baddeleyite-type hafnium dioxide, Hf-site Os, net spin 0 μB at charge -2 and 1 μB at charge -3 by HISS (remark: one charge is never the lowest (negative U)) → mass-weighted displacement ΔQ between charge states -2 and -3 17.52 amu^½ Å, largest atom displacement on changing charge state, -2/-3 1.21 Å
wurtzite AlN (P63mc), vacancy of N, net spin 0 μB at charge -1 and 1 μB at charge -2 by HISS (remark: the spin is unsure) → mass-weighted displacement ΔQ between charge states -1 and -2 3.06 amu^½ Å, largest atom displacement on changing charge state, -1/-2 0.30 Å
4H-carborundum, Si-site P paired with a H interstitial defect, on the hexagonal site of Si, net spin 1 μB at charge +1 and 0 μB at charge 0, in a metastable form at charge 0 by HSE06 hybrid DFT (remark: one charge is never the lowest (negative U)) → mass-weighted displacement ΔQ between charge states +1 and 0 1.16 amu^½ Å, largest atom displacement on changing charge state, +1/0 0.18 Å
c-elemental silicon, substitutional Sb paired with a Cl interstitial defect, net spin 1 μB at charge +1 and 0 μB at charge 0, in a metastable form at charge +1 by r2SCAN meta-GGA (remark: it has rearranged away from the named sites; one charge is never the lowest (negative U); the pair isn't bound at some charges) → mass-weighted displacement ΔQ between charge states +1 and 0 3.43 amu^½ Å, largest atom displacement on changing charge state, +1/0 0.37 Å
zinc-blende indium monophosphide, P vacancy, net spin 0 μB at charge +3 and 1 μB at charge +2 by DD-r2SCAN (remark: one charge is never the lowest (negative U)) → mass-weighted displacement ΔQ between charge states +3 and +2 7.00 amu^½ Å, largest atom displacement on changing charge state, +3/+2 0.34 Å
BN (F-43m), O on N's site, net spin 1 μB at charge 0 and 0 μB at charge -1 by HSE06 hybrid DFT (remark: one charge is never the lowest (negative U)) → mass-weighted displacement ΔQ between charge states 0 and -1 2.01 amu^½ Å, largest atom displacement on changing charge state, 0/-1 0.53 Å
H_i near the a-HfO2/a-InGaZn4O7 interface, 1.6 Å into the amorphous InGaZn4O7 from interface 2, bonded to 1 O at charge +1, bonded to 1 Hf + 2 Zn at charge -1 by HSE06 hybrid DFT (remark: one site in one model; one charge is only metastable; its depth differs with its charge; this method missed its lab check; includes rebonding) → mass-weighted displacement ΔQ between charge states +1 and -1 11.8 amu^½ Å
wurtzite gallium mononitride (No. 186), N self-interstitial, net spin 1 μB at charge +2 and 2 μB at charge +1 by HISS → mass-weighted displacement ΔQ between charge states +2 and +1 2.62 amu^½ Å, largest atom displacement on changing charge state, +2/+1 0.22 Å
α-quartz SiO2 (P3221), S on O's site next to a vacancy of O, net spin 0 μB at charge 0 and 1 μB at charge -1 by DD-r2SCAN (remark: the same atoms are lower as another defect) → mass-weighted displacement ΔQ between charge states 0 and -1 4.65 amu^½ Å, largest atom displacement on changing charge state, 0/-1 0.43 Å
corundum (aluminium oxide), Al-site Rh, net spin 1 μB at charge -1 and 2 μB at charge -2 by HISS → mass-weighted displacement ΔQ between charge states -1 and -2 2.00 amu^½ Å, largest atom displacement on changing charge state, -1/-2 0.16 Å
diamond (carbon), H interstitial defect, net spin 1 μB at charge 0 and 0 μB at charge -1 by HISS → mass-weighted displacement ΔQ between charge states 0 and -1 0.27 amu^½ Å, largest atom displacement on changing charge state, 0/-1 0.04 Å
beta-trisilicon tetranitride, Si self-interstitial, net spin 0 μB at charge +2 and 1 μB at charge +1 by DD-r2SCAN → mass-weighted displacement ΔQ between charge states +2 and +1 2.60 amu^½ Å, largest atom displacement on changing charge state, +2/+1 0.40 Å
diamond-cubic Ge (Fd-3m), Hg on Ge's site, net spin 2 μB at charge 0 and 1 μB at charge -1 by DD-r2SCAN (remark: the spin is unsure; depends on the cell's size) → mass-weighted displacement ΔQ between charge states 0 and -1 1.26 amu^½ Å, largest atom displacement on changing charge state, 0/-1 0.04 Å
monoclinic indium gallium zinc oxide (InGaZnO4) (No. 10), Ga-site Mn, with its cations ordered, net spin 3 μB at charge +1 and 4 μB at charge 0 by r2SCAN meta-GGA → mass-weighted displacement ΔQ between charge states +1 and 0 2.90 amu^½ Å, largest atom displacement on changing charge state, +1/0 0.27 Å
bixbyite indium sesquioxide, O-site P, net spin 1 μB at charge +2 and 0 μB at charge +1 by DD-r2SCAN (remark: it has rearranged away from the named sites; one charge is never the lowest (negative U)) → mass-weighted displacement ΔQ between charge states +2 and +1 2.63 amu^½ Å, largest atom displacement on changing charge state, +2/+1 0.13 Å
CuAu-I ordered In0.5Ga0.5As, Ga-site Pt, net spin 0 μB at charge +1 and 1 μB at charge 0 by HSE06 hybrid DFT (remark: the spin is unsure) → mass-weighted displacement ΔQ between charge states +1 and 0 1.84 amu^½ Å, largest atom displacement on changing charge state, +1/0 0.07 Å
O-vacancy defect near the interface of an amorphous Al2O3 film on amorphous InGaZnO4, 1.6 Å into the amorphous InGaZnO4 from interface 2, at a site bonded to 2 In + 2 Zn by HSE06 hybrid DFT (remark: one site in one model; one charge is only metastable; the glass itself may hold the carrier; includes a wider rearrangement of the stack; not converged with the cell's size; a lower structure may be missing; this method missed its lab check; includes rebonding) → mass-weighted displacement ΔQ between charge states +2 and 0 22.9 amu^½ Å
zinc-blende Si0.5Ge0.5, Si vacancy, an ordered alloy, net spin 1 μB at charge +1 and 0 μB at charge 0 by r2SCAN meta-GGA (remark: the spin is unsure) → mass-weighted displacement ΔQ between charge states +1 and 0 4.44 amu^½ Å, largest atom displacement on changing charge state, +1/0 0.21 Å
interstitial O near the interface of amorphous Al2O3 on amorphous InGa3Zn2O8, 0.9 Å into the amorphous InGa3Zn2O8 from interface 2, bonded to 1 Al + 1 In + 1 O at charge +2, bonded to 1 Ga + 1 In + 1 Zn at charge -2 by HSE06 hybrid DFT (remark: one site in one model; the glass itself may hold the carrier; not converged with the cell's size; this method missed its lab check; includes rebonding) → mass-weighted displacement ΔQ between charge states +2 and 0 15.2 amu^½ Å
interstitial H near the interface of Al2O3 on GaN(0001), 1.3 Å into the GaN from interface 1, the Ga face, (0001), of GaN against Al2O3, bonded to 1 N at charge +1, bonded to 1 Ga at charge -1 by HSE06 hybrid DFT (remark: one site in one model; its depth differs with its charge; this method missed its lab check; includes rebonding) → mass-weighted displacement ΔQ between charge states +1 and -1 7.4 amu^½ Å